Calculated properties

Ca_Y in hexagonal Y₃Ge₅ [#190] (1 out of 12) was studied in hybrid DFT (HSE06), where its density of states within about 0.4 eV of the Fermi level equals 0.274 states/eV per atom. Within hybrid DFT (HSE06), V_Zr (q = 0) in ZnZr₂ScN [#123] (calculated in a cell of 30 atoms) is found to have a density of states within about 0.4 eV of the Fermi level of 0.406 states/eV per atom. Within r²SCAN+rVV10, Be_Sn in manganese distannide (MnSn₂) [#140] (1 out of 16) is found to have a density of states within about 0.4 eV of the Fermi level of 0.574 states/eV per atom, a spin polarisation near the Fermi level of -27.46 %, a net spin moment of the cell of 24.25 μB and a largest spin moment on one atom of 3.406 μB. Ru_Ir (13-fold site) in Al₄Ir₅Hf [#123] (1 out of 20) was studied in hybrid DFT (HSE06), where its density of states within about 0.4 eV of the Fermi level equals 0.143 states/eV per atom. Co_Cu in CuPtTe₄ [#10] (1 out of 8) was studied in DFT (LDA), where its density of states within about 0.4 eV of the Fermi level equals 0.509 states/eV per atom. Within DFT-PBEsol, Si₄C [#44] (remark: doubtful: it relaxed to a cell whose proportions differ from the given one's by over 8%) is found to have a density of states within about 0.4 eV of the Fermi level of 0.096 states/eV per atom. TiRh3 [Pm-3m] was studied in rVV10, where its density of states within about 0.4 eV of the Fermi level equals 0.898 states/eV per atom. V_Pd (q = 0) (6-fold site) in Pd₅Se₈ [#119] (calculated in a cell of 26 atoms) was studied in hybrid DFT (HSE06), where its density of states within about 0.4 eV of the Fermi level equals 0.323 states/eV per atom. SnPd₂ [#189] was studied in hybrid DFT (HSE06), where its density of states within about 0.4 eV of the Fermi level equals 0.245 states/eV per atom. Within DFT-PBEsol, Ca_Mn (q = 0) in Mn₂CaBaO₅ [#123] (calculated in a cell of 36 atoms) (remark: not the ground state) is found to have a density of states within about 0.4 eV of the Fermi level of 0.227 states/eV per atom, a spin polarisation near the Fermi level of 28.00 %, a net spin moment of the cell of 26.75 μB and a largest spin moment on one atom of 3.245 μB. YNi4In [F-43m] was studied in DFT (r2SCAN), where its density of states within about 0.4 eV of the Fermi level equals 0.746 states/eV per atom. Within hybrid DFT (HSE06), Al₂Sc [#65] is found to have a density of states within about 0.4 eV of the Fermi level of 0.314 states/eV per atom.